{"formula": "InAl2N3", "sg": "Cmc21, orthorhombic", "xc": "r²SCAN+rVV10", "net magnetization [μB per atom]": 0.00}
{"formula": "LuScAs2", "sg": "R-3m", "xc": "r²SCAN+rVV10", "net magnetization [μB per atom]": 0.00}
{"formula": "CaHgBr4", "sg": "C2/m", "xc": "r²SCAN+rVV10", "net magnetization [μB per atom]": 0.00}
{"formula": "KNaBe2Sb2", "sg": "P-6m2", "xc": "r²SCAN", "net magnetization [μB per atom]": 0.00}
{"formula": "LaCoBN", "sg": "P4/nmm, tetragonal", "xc": "r²SCAN", "net magnetization [μB per atom]": 0.00}
{"formula": "BiRhSe", "sg": "P213, cubic", "xc": "r²SCAN+rVV10", "net magnetization [μB per atom]": 0.00}
{"formula": "Cs2KO(NO2)", "sg": "I4cm, tetragonal", "xc": "r²SCAN+rVV10", "net magnetization [μB per atom]": 0.00}
{"formula": "AgMo6S8", "sg": "R-3, rhombohedral", "xc": "r²SCAN+rVV10", "net magnetization [μB per atom]": 0.00}
{"formula": "La2Ir2In", "sg": "P4/mbm, tetragonal", "xc": "r²SCAN", "net magnetization [μB per atom]": 0.00}
{"formula": "Ba2BiPaO6", "sg": "P21/c, monoclinic", "xc": "HSE06", "net magnetization [μB per atom]": 0.00}
{"formula": "Hg3TiMoO2F8", "sg": "P21, monoclinic", "xc": "r²SCAN", "net magnetization [μB per atom]": 0.00}
{"formula": "Nb6InTe", "sg": "Pm-3", "xc": "r²SCAN", "net magnetization [μB per atom]": 0.00}
{"formula": "high-temperature cubic RbClO4", "xc": "r²SCAN", "net magnetization [μB per atom]": 0.00}
{"formula": "Ba2Pd3Pt", "sg": "R-3m, rhombohedral", "xc": "r²SCAN", "net magnetization [μB per atom]": 0.00}
{"formula": "Ti3InB4", "sg": "P-6m2, hexagonal", "xc": "r²SCAN", "net magnetization [μB per atom]": 0.00}
{"formula": "ordered CuSe0.5S0.5", "sg": "P-4m2, tetragonal", "xc": "r²SCAN", "net magnetization [μB per atom]": 0.00}